Computed values

1. PbBeF4 [Pnma]: r2SCAN+rVV10 effective mass of electrons 0.80 m_0
2. Rb₂LuCuCl₆ (rubidium lutetium copper chloride) [Fm3̄m]: r2SCAN+rVV10 effective mass of electrons 0.36 m_0
3. Cs₃LaNp₂Se₆ (cesium lanthanum neptunium selenide) [C2/m]: r2SCAN+rVV10 effective mass of electrons 0.45 m_0
4. TbCmV₂O₈ [I4̄m2]: r2SCAN meta-GGA effective mass of electrons 1.10 m_0
5. double perovskite WNiCa₂O₆: r2SCAN+U effective mass of electrons 3.40 m_0
6. Cs₄AmO₆ (cesium americium oxide) [R3̄c]: r2SCAN meta-GGA effective mass of electrons 20.00 m_0
7. Ca2WMoO6 [P21/c]: r2SCAN+U effective mass of electrons 2.10 m_0
8. K₂Mn₃Cl₈ (potassium manganese chloride) [R3̄m]: r2SCAN+U+rVV10 effective mass of electrons 2.80 m_0
9. Cu₂ZnTiS₄ (copper zinc titanium sulfide) [I4̄2m]: r2SCAN meta-GGA effective mass of electrons 1.30 m_0
10. LiCa₂ReN₄ (lithium calcium rhenium nitride) [P2₁/m]: r2SCAN meta-GGA effective mass of electrons 0.94 m_0
11. C₁₅H₁₄O₄S [P1̄]: r2SCAN+rVV10 effective mass of electrons 25.00 m_0
12. La₆FeBr₁₀ (lanthanum iron bromide) [P4₁]: r2SCAN+rVV10 effective mass of electrons 5.60 m_0
13. MgIn₂F₄ (magnesium indium fluoride) [C2/c]: r2SCAN meta-GGA effective mass of electrons 0.75 m_0
14. RbTl₂WCl₈ (rubidium thallium tungsten chloride) [P2/m]: r2SCAN+U+rVV10 effective mass of electrons 2.80 m_0
15. C₁₆H₁₄ClNO₄ [P1̄]: r2SCAN+rVV10 effective mass of electrons 7.70 m_0
16. KTlSr₂Cl₆ (potassium thallium strontium chloride) [R3]: r2SCAN+rVV10 effective mass of electrons 1.00 m_0
17. Cs₂MnI₄ (cesium manganese iodide) [P2₁/m]: r2SCAN+U+rVV10 effective mass of electrons 15.00 m_0
18. Y3SbS6 [Cmc21]: r2SCAN meta-GGA effective mass of electrons 1.10 m_0
19. TlLuTe₂ (thallium lutetium telluride) [R3̄m]: r2SCAN+rVV10 effective mass of electrons 0.47 m_0
20. CsNaMnCl6 [P312]: r2SCAN+U+rVV10 effective mass of electrons 9.60 m_0
21. BeO (beryllium oxide) [Pm3̄n]: r2SCAN meta-GGA effective mass of electrons 0.55 m_0
22. Tl₃PmTb₂S₆ (thallium promethium terbium sulfide) [C2/m]: r2SCAN+rVV10 effective mass of electrons 0.91 m_0
23. Zn₂GeSiN₄ [I4̄2m]: r2SCAN meta-GGA effective mass of electrons 0.27 m_0
24. Ag5CdCl12 [P-1]: r2SCAN+rVV10 effective mass of electrons 44.00 m_0
25. monoclinic Lu2O3 [C2/m]: r2SCAN meta-GGA effective mass of electrons 0.99 m_0
26. ZrCuSiAs-type FeCaAsF: r2SCAN meta-GGA effective mass of electrons 2.90 m_0
27. RbCmPo₂ [R3̄m]: r2SCAN+rVV10 effective mass of electrons 0.68 m_0
28. Al₂K₂As₂O₇ [P3̄m1]: r2SCAN meta-GGA effective mass of electrons 1.10 m_0
29. C₁₅H₈O₇S [P1̄]: r2SCAN+rVV10 effective mass of electrons 2.50 m_0
30. LaAsS [Pnma]: r2SCAN meta-GGA effective mass of electrons 0.28 m_0
31. CaF₂ (calcium fluoride) [P6̄2m]: r2SCAN meta-GGA effective mass of electrons 0.81 m_0
32. NbRhGe (niobium rhodium germanide) [F4̄3m]: r2SCAN meta-GGA effective mass of electrons 0.25 m_0